crystal & space group & system & method & remark & result \\
\hline
Sc$_{3}$GaAlN$_{5}$ & No. 8 & - & r2SCAN & - & a-axis lattice constant 10.27 Å; b 3.101 Å; c 7.547 Å \\
In$_{2}$SeS & No. 186 & 2D form, 1 ML & PBE+D3(BJ) & - & cleavage energy E$_{cl}$ 0.3 J m⁻² \\
Ga$_{3}$AlAs$_{4}$ (010) & No. 8 & 7.9 Å thick film & PBE & doubtful: it includes the strain energy of another functional's geometry & surface energy 0.5 J m⁻² \\
Sn$_{2}$GeSi & No. 156 & - & PET-OMAD-S (machine-learned potential) & - & ΔE$_{f}$ 0.2 eV/atom \\
Cs$_{2}$Te$_{3}$ & No. 36 & - & revPBE & doubtful: it includes the strain energy of another functional's geometry & ΔE$_{f}$ -0.8 eV/atom \\
Sc$_{3}$GaO$_{6}$ & No. 146 & - & PW91 & doubtful: it includes the strain energy of another functional's geometry & ΔE$_{f}$ -3.1 eV/atom \\
WMoN2 & Pmm2 & neutral N vacancy (next to 2 Mo and 4 W), 32-atom cell, from the pure elements & r2SCAN & doubtful: it includes the strain energy of another functional's geometry & formation energy 0.0 eV \\
CaFI (11$\bar{2}$0) & No. 194 & 11.0 Å thick film & r²SCAN+D3(BJ) & doubtful: it includes the strain energy of another functional's geometry & surface energy 0.2 J m⁻² \\